r²SCAN run on LiCa3SbO6 in R-3c finished: electron effective mass = 0.47 m_e
r²SCAN run on intermetallic Rh6IrGa in P4/mmm finished: bulk modulus = 269 GPa
r²SCAN run on intermetallic Fe7Co2 in P-3m1 finished: magnetisation = 2.49 T, spin polarisation at Fermi level = -23 %
r²SCAN run on Fe3Ni4Pd in Pmma finished: electrons per atom (filled shells, Fe 3d) = 6.6, band centre from the Fermi level (filled shells, Fe 3d) = -3.17 eV, electrons per atom (filled shells, Ni 3d) = 8.8, band centre from the Fermi level (filled shells, Ni 3d) = -2.20 eV, electrons per atom (filled shells, Pd 4d) = 9.3, band centre from the Fermi level (filled shells, Pd 4d) = -3.93 eV
r²SCAN run on intermetallic MgCu6Al2 in C2/c finished: volume = 12.8 Å³/atom
r²SCAN run on barium vanadium sulfide BaVS3 in Cc finished: field gradient Vzz (Ba) = -3.27 ×10²¹ V/m², field gradient's asymmetry (Ba) = 0.66, quadrupole coupling size (Ba) = 18.6 MHz, highest NQR line (Ba) = 9.98 MHz, field gradient Vzz (V) = 8.91 ×10²¹ V/m², field gradient's asymmetry (V) = 0.16
r²SCAN run on intermetallic Rh5IrAl6 in Cmmm finished: shear modulus = 114 GPa, Young's modulus = 292 GPa, Poisson ratio = 0.28, density = 9.08 g/cm³, hydrostatic bulk modulus = 221 GPa, universal anisotropy index = 0.07
r²SCAN run on intermetallic Sc2Rh2Au in P4/mbm finished: reflectance (450 nm) = 51 %, reflectance (550 nm) = 54 %, reflectance (633 nm) = 58 %, reflectance (650 nm) = 59 %
r²SCAN run on intermetallic ZrCuGa in P6_3/mmc finished: mean Bader charge (Zr) = 1.43 e, mean Bader charge (Cu) = -0.87 e, mean Bader charge (Ga) = -0.56 e
HSE06 run on intermetallic Pr3Au3Bi4 in I-43d (remark: 4f levels left out) finished: calculated band gap = 0.74 eV
r²SCAN run on intermetallic Ba4Cu3Zn in Pmm2 finished: bulk modulus = 12 GPa
r²SCAN+rVV10 run on (NO)(BrF4) in I4cm finished: formation energy = -0.82 eV/atom
r²SCAN run on intermetallic Y2Rh3Zn in R-3m finished: permittivity at 633 nm (ε1) = 1.7, permittivity at 633 nm (ε2) = 23
r²SCAN run on La2PdCu in P21/m finished: shear modulus = 10.7 GPa, Young's modulus = 30.2 GPa, Poisson ratio = 0.41, density = 7.29 g/cm³, hydrostatic bulk modulus = 57.4 GPa, universal anisotropy index = 0.78
r²SCAN run on Co3Te2Se2 in C2/m finished: magnetic moment = 0.00 μB/atom
r²SCAN run on tantalum niobium boride TaNbB in Cmcm finished: formation energy = -0.58 eV/atom
r²SCAN run on barium silicide Ba2Si in Pnma finished: bulk modulus = 24 GPa
r²SCAN+rVV10 run on K8O3Br2 in C2/m finished: energy above hull = 53 meV/atom, cohesive energy = 2.85 eV/atom, density = 2.14 g/cm³
r²SCAN run on Sc3TaRh4 in P4/mmm finished: permittivity at 633 nm (ε1) = -3.6, permittivity at 633 nm (ε2) = 12
r²SCAN run on TlBS3 in Cc finished: nearest neighbours (B–S) = 1.90 Å, nearest neighbours (Tl–S) = 3.23 Å
r²SCAN+U+rVV10 run on CsMn2SbCl8 in R32 finished: electron mass (in the ab plane) = 6.2 m_e, electron mass (along c) = 20 m_e
r²SCAN+rVV10 run on Sr3GeAs4 in Pnma finished: mean Bader charge (Sr) = 1.42 e, mean Bader charge (Ge) = 0.35 e, mean Bader charge (As) = -1.16 e
GW (G0W0@r²SCAN) run on Ca3Al3NbSi2O14 in P321 finished: calculated band gap = 6.66 eV
r²SCAN run on Pu5Pb4 in P63/mcm finished: calculated band gap with spin-orbit coupling = 0.00 eV